Simulation summary

With PBEsol ΔSCF on HSE06 geometries, we obtain for a Ga atom (bonded to 4 N at 1.93 to 2.02 Å; 1.6 Å into the GaN from the interface at the N face (000-1) of GaN) in a stack of GaN(0001)–HfO2 interface structure (remark: atoms' shifts narrowly missed their lab check; one small model of the interface) a gallium 2p binding energy minus its average over the interior of the GaN of -0.05 eV, an initial-state contribution to the Ga 2p core-level shift relative to the mean line inside the GaN of 0.00 eV and a screening contribution to the Ga 2p binding energy shift relative to the average in the GaN interior of -0.05 eV. With r2SCAN+rVV10, we obtain for tetragonal (P42/nmc) Hf0.5Zr0.5O2 with Mg on 3.12% of the cation sites and compensating vacancies on 1.56% of the O sites (clamped to the polar phase's (111) plane at -3% biaxial strain, in its own lowest orientation, one quasi-random Zr16Hf15MgO63 cell) (remark: this method missed its lab check; the tetragonal cell is distorted, and is tetragonal only on average) an energy above the polar Pca2_1 film of -18.7 meV per formula unit. Calculations on an ordered monolayer of the thiol C11H24OS (R-SH → RS* + H*, R = 11-hydroxyundecyl, H* on a surface anion) on clean anatase TiO2(101) surface with optB88-vdW on rev-vdW-DF2 geometries (remark: this kind of calculation missed its lab check; at one density or more, protons moved, so the layer isn't quite the equation's product) yield a surface coverage that minimizes the energy per molecule (out of 2.58, 3.45 and 5.17) of 2.58 molecules/nm². Calculations on a C atom (in C5H5; bonded to H and 2 C, and to Si of the surface) of reacted MgCp2 (split into C5H5Mg (on O) and C5H5 (on Si)) on dehydrated amorphous SiO2 with strained, exposed Si sites and 1.4 free OH/nm² (coverage 0.69 per nm²) with r2SCAN ΔSCF on r2SCAN+rVV10 geometries (remark: its lab check passed, but had no case like this; one small patch, and a learned potential made the glass; the surface is metastable, as it has a lower form; other products may be lower) yield a binding energy E_b of the carbon 1s level with respect to the vacuum level of the surface without adsorbates (calibrated to one measured line) of 290.31 eV.